Computed values

BaLaBi (space group I4/mmm) by DFT-HSE06 => N(E) within ~0.4 eV of E_F 0.919 states/eV per atom
cubic Ba2YbNbO6 (space group Fm-3m), N(O), 1 in 18 by DFT-PBEsol (remark: 4f levels left out; 4f moments left out) => net μ_spin per cell 1.001 Bohr magnetons, largest local spin magnetic moment μ_spin 0.480 Bohr magnetons
tetragonal Ti4CrPd3 (space group P4/mmm) by MACE-MPA-0 (machine-learned potential) (remark: without LO-TO splitting) => maximum zone-center phonon frequency (no LO-TO splitting) 267 cm-1
monoclinic Hf3Cr2Mn7 (space group C2/m), neutral V(Hf) (16-fold site), 36-atom cell by DFT-PBEsol => N(E) within ~0.4 eV of E_F 1.304 states/eV per atom, largest local spin magnetic moment μ_spin 0.000 Bohr magnetons, degree of spin polarisation around E_F 0.45 %
InCdBr3 (space group Pnma), (001) surface, 15.1 Å film by DFT (LDA) => calculated band gap 1.84 eV
monoclinic Bi2SO6 (space group C2/c), H(O) (site 1 of 3), 4.17% H by r2SCAN+D4 => net μ_spin per cell 1 Bohr magnetons, largest local spin magnetic moment μ_spin 0.191 Bohr magnetons
ZrSnS2Te2 (space group P-3m1), neutral H interstitial, 24-atom cell by r2SCAN+D3(BJ) => maximum displacement of a host atom from its unrelaxed position 0.318 Å
Ba2PdCuP2 (space group P-6m2) by PBEsol+DMFT => highest long-lived on-site d-electron moment in the paramagnetic (PM) phase 0.027 Bohr magnetons, maximum equal-time d-shell moment 0.649 Bohr magnetons
Pt2Cu (space group I4/mmm), (001) surface, 11.2 Å film by r2SCAN+SOC => work function Φ 5.72 eV
ScCu9In2 (space group C2/m), neutral Cu vacancy (site 1 of 3), 36-atom cell by DFT-r2SCAN => mean outward NN displacement Δr around the defect -0.035 Å, maximum displacement of a host atom from its unrelaxed position 0.043 Å
tetragonal Cd2OTe (space group I-42d) by DFT-PBEsol => calculated band gap 0.00 eV
monoclinic Sr3Ir2Ga4 (space group C2/m), La(Sr) (15-fold site), 1 in 12 by optB88-vdW (remark: doubtful: it includes the strain energy of another functional's geometry) => substitution energy -0.40 eV
tetragonal Sr2Zn3As2O2 (space group I4/mmm), (100) surface, 4.1 Å film by vdW-DF-C09 => ionisation energy 3.13 eV
monoclinic Ga2AlP2Sb (space group Cm) by MACE-MPA-0+D3(BJ) (machine-learned potential) => Debye temperature from elastic wave velocities 349.9 K
monoclinic Ba4Ag2N (space group P21/m), (010) surface, 11.5 Å film by DFT-r2SCAN (remark: doubtful: the cells may differ in a second way, such as a distortion that only some of them made, so their differences needn't come from the stated change) => surface energy γ 0.33 J/m²
orthorhombic Ga2Te5 (space group Cmc21), 2D form, 2 layers by MVS (remark: doubtful) => electron affinity χ 3.96 eV